Simulation summary

Task: estimate the HSE06 hybrid DFT result for K2PdH6 [Fm-3m].
Answer: B_0 16 GPa

Task: estimate the HISS result for the (110) surface plane of Sc5Co4Cu [P4/mmm] (thickness t = 8.7 Å).
Answer: calculated energy band gap 0.0 eV